{"compound": "SnGe2Sb2Se6", "space_group": "R3m", "method": "r²SCAN+rVV10", "density [g/cm³]": 5.721, "mean distance to the nearest neighbour [Å]": 2.737, "lattice constant a [Å]": 3.971, "lattice constant c [Å]": 62.58, "mean distance from the Se site to its first shell of neighbours [Å]": 2.835}
{"compound": "ScInN₂", "space_group": "P4/mmm, #123", "system": "+2.4% [110] uniaxial strain", "method": "r2SCAN", "energy relative to the unstrained cell [meV/atom]": 5.244, "uniaxial stress, positive in tension [GPa]": 5.607}
{"compound": "RbFeTe₂", "space_group": "C2/c, #15", "system": "fixed KFeTe₂ cell", "method": "HSE06", "computed band gap [eV]": 1.25}
{"compound": "3R-WS₂", "space_group": "R3m, #160", "system": "under biaxial strain of -2% in the (10-10) plane", "method": "GW (G0W0 from PBE)", "computed band gap [eV]": 1.23, "observed": "unstrained WS2 (3R, R3m): optical gap = 2.07 eV"}